With PET-OMAD-S (machine-learned potential), we obtain for tetragonal As₂CuGaK (space group P4̄m2) a lowest optical phonon at the zone centre (negative if imaginary) of 56.84 cm⁻¹.
Calculations on ScGaAl2O6 (space group R3) with GGA-PBE yield a lowest optical phonon at the zone centre (negative if imaginary) of 180.9 cm⁻¹.
With GGA-PBE, we obtain for orthorhombic Hg₂Se₃TeZn₂ (space group Fmm2) a lowest optical phonon at the zone centre (negative if imaginary) of 28.29 cm⁻¹.
With GGA-PBEsol, we obtain for CuPt-ordered Ga2PAs (space group R3m) a lowest optical phonon at the zone centre (negative if imaginary) of 67.25 cm⁻¹.
Calculations on trigonal S₂Se₂SnTi (space group P3m1) ((0001) biaxial strain, ε = -1%) with rVV10 yield a lowest optical phonon at the zone centre (negative if imaginary) of 25.11 cm⁻¹.
With PBE+D3(BJ), we obtain for InAl2As3 (space group P3m1) a lowest optical phonon at the zone centre (negative if imaginary) of 43.95 cm⁻¹.
With PET-MAD-S 1.6+D3(BJ) (machine-learned potential), we obtain for a sheet of InGaSe2 a lowest optical phonon at the zone centre (negative if imaginary) of 43.17 cm⁻¹.
With GGA-PBE, we obtain for hexagonal PtSbSr (space group P6̄m2) a lowest optical phonon at the zone centre (negative if imaginary) of 66.53 cm⁻¹.
Calculations on orthorhombic ClPSc₂ (space group Fmmm) with DFT-LDA yield a lowest optical phonon at the zone centre (negative if imaginary) of -62.20 cm⁻¹.
With PBE+D3(BJ), we obtain for 1T-platinum diselenide (space group P3̄m1) ((0001) biaxial strain, ε = +1.2%) a lowest optical phonon at the zone centre (negative if imaginary) of 155.5 cm⁻¹.
With SevenNet-0 (machine-learned potential), we obtain for rhombohedral LiNaNb₂O₆ (space group R32) a lowest optical phonon at the zone centre (negative if imaginary) of -200.2 cm⁻¹.
Calculations on Ti2Si3C5 (space group P3m1) (-0.5% uniaxial strain along [0001]) with GGA-PBEsol yield a lowest optical phonon at the zone centre (negative if imaginary) of 89.24 cm⁻¹.